When HfO2 [P21/c, No. 14] (monoclinic baddeleyite, a < b < c, β = 100°, under (010) biaxial tension with equal in-plane strains and zero out-of-plane normal stress) is calculated with DFT (r2SCAN), the distance between the Hf-O neighbours that the load stretches most (at 0% biaxial strain) is 2.239 Å, the distance between the Hf-O neighbours that the load stretches most (at 0.8% biaxial strain) is 2.261 Å, the distance between the Hf-O neighbours that the load stretches most (at 2% biaxial strain) is 2.295 Å, the distance between the Hf-O neighbours that the load stretches most (at 3% biaxial strain) is 2.332 Å and the distance between the Hf-O neighbours that the load stretches most (at 4% biaxial strain) is 2.377 Å.